Computed values

Within BEEF-vdW on rev-vdW-DF2 geometries, an ordered monolayer of the carboxylic acid C7H5F9O2 (R-COOH → RCOO* + ½ H2, R = 1H,1H,2H,2H-perfluorohexyl) on bare Ir(111) (3.14 molecules per nm², 2 per cell) (remark: not checked against measurements) is found to have a work function of the uncoated surface of 5.72 eV.
An ordered monolayer of the carboxylic acid C13H10O2 (R-COOH → RCOO* + ½ H2, R = biphenyl-4-yl) on bare Ag(111) (3.97 molecules per nm², 2 per cell) was studied in optB88-vdW on rev-vdW-DF2 geometries (remark: not checked against measurements; noisy by about 0.05 eV), where its work function of the uncoated surface equals 4.80 eV.